Li₅Se [P6̄2m] by DFT-PBEsol => formation energy -0.45 eV/atom
SnHg₂GeAs₂P₂ [C2] by B1WC => volume 24.7 Å³/atom
GaAl2N3 [Immm], +0.75% biaxial strain in the (010) plane by MACE-MPA-0 (machine-learned potential) => energy relative to the unstrained cell 0.993 meV/atom, mean in-plane stress, positive in tension 2.354 GPa
Nb₄CN [Cmmm] by PET-OMAD-S (machine-learned potential) (remark: without LO-TO splitting) => highest zone-center phonon frequency 763 cm-1
vacancy-ordered double perovskite PtRb₂Br₆ [Fm3̄m] by DFT (LDA) => volume 28.5 Å³/atom
SnHf₂S₃Se₃ [P3m1], -1.5% biaxial strain in the (0001) plane by DFT-r2SCAN => calculated band gap 0.37 eV
InYSb₂S₈ [C2/m] by DFT (LDA) => volume 22.0 Å³/atom
SnV₂Ti [Ama2], on the lattice of TiNb2Sn by revTPSS => net magnetic moment 0.47 μB/atom